Computed values

| crystal | space group | theory | remark | result |
|---|---|---|---|---|
| orthorhombic BaZn2O3 | No. 71 | LDA | - | ΔHf -2.15 eV atom⁻¹ |
| orthorhombic Nb4Mo3Ru | No. 47 | LDA | - | electronic DOS in a window of about ±0.2 eV centered on the Fermi energy 0.595 states/eV per atom |
| monoclinic Sr2Si2AsP3 | No. 5 | r²SCAN | - | mean atomic volume 23.6 Å³/atom |
| Cd3HgSe4 | Pm-3m | HSE03 | doubtful: the cell and its end members may not have kept one structure | ΔE_mix vs. Fm-3m CdSe and Fm-3m HgSe 1.820 meV/atom |